Computed values

Compound & Space group & Case & Theory & Remark & Result \\
\hline
rhombohedral InMgSb & R3m & ε$_{biax}$ = -3.6% in the (0001) plane & HSE06 & - & theoretical band gap 0.00 eV \\
orthorhombic Sn$_4$Cd$_4$Te$_3$Se$_5$ & Cmm2 & - & PET-OMat-S (machine-learned potential) & doubtful: it includes the strain energy of another functional's geometry & formation energy -0.36 eV/atom \\
cubic Zr$_4$Fe$_7$Ge$_6$ & Im$\bar{3}$m & ε$_{biax}$ = +1.5% in the (001) plane & PBEsol & doubtful & theoretical band gap 0.00 eV \\
trigonal KYCoCl$_6$ & P312 & - & PBEsol & - & lowest optical phonon at the zone centre (negative if imaginary) 46.22 cm⁻¹ \\
tetragonal PtPd$_3$Ni$_4$ & I4/mmm & - & PBEsol+DMFT & - & largest lasting moment of a d shell in the paramagnet 0.488 μB; largest instantaneous moment of a d shell 1.059 μB; mass enhancement of the quasiparticles 2.143 \\
Ba2HfOS3 & Immm & - & r²SCAN & - & lattice constant a 4.128 Å; lattice constant b 5.031 Å; lattice constant c 16.26 Å; density 5.560 g/cm³; mean distance to the nearest neighbour 2.590 Å \\
PtAu2Fe4 & Cmmm & - & MACE-MPA-0 (machine-learned potential) & - & formation energy 0.03 eV/atom \\
orthorhombic C$_2$N$_2$S & Cmce & fixed C$_2$N$_2$Se cell & DSH & - & theoretical smallest direct gap 7.798 eV \\